Within HSE06 hybrid DFT, a (10-10)-oriented film of Mg3Y2Au4 (film thickness ~8 Å, plane indexed on the ordered lattice, Pd replacing the outermost Au atoms) is found to have a theoretical energy band gap of 0.00 eV.

Within HSE06 hybrid DFT, Cl substituting for Se (site 1 of 2) in Hg4SSe3 (Pmn21) (1 in 12) is found to have a substitutional energy of -0.05 eV.